According to scalar-relativistic CCSD(T), a neutral Mo atom interacting with a neutral Rh atom in vacuum (lowest electronic state found, spin-unrestricted) (remark: less sure, as one determinant describes the pair poorly; unlike r2SCAN's) has an excess of α over β electrons at an interatomic distance of 1.8 Å of 1.